First-principles data

Li6Nb5WOF35 (space group P1) | optB86b-vdW | calculated E_gap: 1.69 eV
Y2Se3 (space group Ia-3) | HSE06 hybrid DFT | calculated E_gap: 2.66 eV
NaCa15Y31GeO64 (space group Cm) | HSE06 hybrid DFT | calculated E_gap: 5.24 eV
MnOs (space group Pm-3m) | r2SCAN meta-GGA | calculated E_gap: 0.00 eV
Lu2YO3(OH)Se (space group R-3m) | optB86b-vdW | calculated E_gap: 1.81 eV
Ra3GaN3 (space group P6_3/m) | r2SCAN meta-GGA (remark: without spin-orbit coupling) | calculated E_gap: 0.00 eV
MnFeSi2N4 (space group Pc) | HSE06 hybrid DFT | calculated E_gap: 3.37 eV
TiV2MoO10 (space group P2_1) | HSE06 hybrid DFT | calculated E_gap: 3.24 eV